{"compound": "monoclinic BaAgAuF6", "space_group": "No. 5", "method": "SevenNet-l3i5 (machine-learned potential)", "lowest q = 0 optical phonon frequency ν_opt (minus sign if imaginary) [1/cm]": 45.12}
{"compound": "9R-BaRuO3", "method": "BEEF-vdW", "electronic DOS in a window of about ±0.4 eV centered on the Fermi energy [states/eV per atom]": 0.644}
{"compound": "trigonal ordered Hf0.5Zr1.5PtN", "space_group": "No. 156", "method": "MACE-MPA-0 (machine-learned potential)", "volume per atom [Å³ per atom]": 15.8}
{"compound": "trigonal Zr2SnPtTe8", "space_group": "No. 156", "method": "HSE06+D3(BJ)", "computed electronic band gap [eV]": 0.00}
{"compound": "trigonal Zn2C", "space_group": "No. 164", "method": "DFT-PBEsol", "lowest q = 0 optical phonon frequency ν_opt (minus sign if imaginary) [1/cm]": 159.6}
{"compound": "rhombohedral CsK2BiF6", "space_group": "No. 146", "system": "pressure: 6 GPa", "method": "DFT-PBEsol", "volume per atom [Å³ per atom]": 17.7}
{"compound": "monoclinic Mg2SnPbS2Se2", "space_group": "No. 8", "method": "r2SCAN+rVV10+SOC", "electron effective mass [m_0]": 0.32}
{"compound": "tetragonal VZnAl2", "space_group": "No. 119", "method": "DFT-HSE06", "electronic DOS in a window of about ±0.2 eV centered on the Fermi energy [states/eV per atom]": 0.321, "average Fermi velocity [10⁵ m/s]": 5.602, "shear modulus (VRH average) [GPa]": 81.16, "isotropic Young's modulus in the Voigt–Reuss–Hill (VRH) scheme [GPa]": 200.2, "c11 [GPa]": 194.3, "c12 [GPa]": 136.5}
{"compound": "Cd3ZnS2Te2", "space_group": "P3m1", "method": "DFT-PBEsol", "K_0 [GPa]": 51}
{"compound": "cubic VFe2Ga", "space_group": "No. 225", "method": "DFT-PBEsol", "theoretical density [g/cm³]": 8.582, "nearest-neighbor distance averaged over all atoms [angstrom]": 2.444, "a-axis length [angstrom]": 5.645, "mean distance d_avg of the 8 nearest atoms from the Fe site [angstrom]": 2.444, "experiment": "a = 5.776 Å (L2_1)"}
{"compound": "rhombohedral MgAgCl3", "space_group": "No. 148", "system": "(0001) in-plane biaxial strain of +3%", "method": "r2SCAN0", "computed electronic band gap [eV]": 5.74}
{"compound": "CaO3", "space_group": "Aea2", "system": "+1% biaxial strain in the (001) plane", "method": "PBE0", "computed smallest direct gap [eV]": 5.353}
{"compound": "monoclinic Na2LaBiS4", "space_group": "No. 10", "system": "+1% uniaxial strain parallel to [100]", "method": "DFT-r2SCAN", "a-axis length [angstrom]": 7.165, "lattice constant b [angstrom]": 4.132, "lattice constant c [angstrom]": 7.144, "theoretical density [g/cm³]": 4.357, "nearest-neighbor distance averaged over all atoms [angstrom]": 2.881, "minimum first-shell coordination distance d_min of La [angstrom]": 2.883}
{"compound": "tetragonal Sc2O", "space_group": "No. 141", "method": "DFT-PBEsol", "formation energy [eV atom⁻¹]": -2.09}
{"compound": "tetragonal Sc6InAgZn4", "space_group": "No. 139", "method": "DFT-PBEsol", "volume per atom [Å³ per atom]": 18.8}
{"compound": "monoclinic ordered Sn0.5Ge0.5Se2", "space_group": "No. 5", "system": "uniaxial ε_[100] = -3%, ε_⊥ = 0", "method": "DFT-PBEsol", "computed electronic band gap [eV]": 1.07}
{"compound": "monoclinic Sc7InO12", "space_group": "No. 6", "method": "DFT-HSE06", "remark": "doubtful: it includes the strain energy of another functional's geometry", "ΔH_mix relative to Sc2O3 (Pnma) and In2O3 (Pnma) [meV/atom]": 6.195}
{"compound": "MgZrZn", "space_group": "P4/nmm", "system": "+3.6% biaxial strain in the (001) plane, other dimensions held", "method": "HSE12s", "remark": "without LO-TO splitting", "highest Γ-point phonon frequency [1/cm]": 200}
{"compound": "HfNbMo2N4", "space_group": "P3m1", "method": "r2SCAN+rVV10", "formation energy [eV atom⁻¹]": -0.94}
{"compound": "orthorhombic Cu2HgSnSe2Te2", "space_group": "No. 42", "method": "DFT-HSE06", "remark": "doubtful", "computed electronic band gap [eV]": 0.24}
{"compound": "monoclinic AuTlI2Br2", "space_group": "No. 15", "method": "TASK", "orientationally averaged effective hole mass (harmonic average) [m_0]": 1.192}
{"compound": "tetragonal AgGaGeSe4", "space_group": "No. 82", "system": "+2.4% uniaxial strain parallel to [100]", "method": "DFT-PBEsol", "remark": "doubtful", "average ε_∞": 9.579, "polarization-averaged long-wavelength refractive index": 3.095}
{"compound": "triclinic Cs3KGaI5", "space_group": "No. 1", "method": "PET-MAD-S 1.6 (machine-learned potential)", "isotropic aggregate V_S [km/s]": 1.088, "elastic-constant Debye temperature T_D [K]": 96.49}
{"compound": "tetragonal Sn4PbSe5", "space_group": "No. 87", "method": "DFT-PBEsol", "volume per atom [Å³ per atom]": 26.8}